Calculated properties

r2SCAN meta-GGA gives MgNa3HP2O8 (P-1, triclinic) a formation energy from the elements of -2.43 eV per atom.

r2SCAN+U predicts that Cs2RbCoF6 (Fm-3m) has a formation energy from the elements of -2.75 eV per atom.

r2SCAN meta-GGA predicts that Mg2Y3H4 (I4/mmm, tetragonal) has a formation energy from the elements of -0.55 eV per atom.

r2SCAN meta-GGA predicts that ZrSc2S5 (C2/m, monoclinic) has a formation energy from the elements of -2.02 eV per atom.

r2SCAN meta-GGA predicts that K2MgGeS4 (I-4) has a formation energy from the elements of -1.22 eV per atom.

r2SCAN+U+rVV10 gives InFeZnO4 (Imma, orthorhombic) a formation energy from the elements of -1.75 eV per atom.

HSEsol predicts that Si2P2S (Cmc2_1, orthorhombic) has a formation energy from the elements of -0.30 eV per atom.

r2SCAN meta-GGA predicts that BeB2S4 (I-42m) has a formation energy from the elements of -0.61 eV per atom.

r2SCAN meta-GGA gives ZrSiSb (Pnma) a formation energy from the elements of -0.59 eV per atom.

r2SCANh gives Li5SbO5 (C2/m, monoclinic) a formation energy from the elements of -2.04 eV per atom.

r2SCAN+U gives Nb2Fe2O7 (Imm2, orthorhombic) a formation energy from the elements of -2.41 eV per atom.

r2SCAN meta-GGA gives Ba2C2O (C2/m, monoclinic) a formation energy from the elements of -1.10 eV per atom.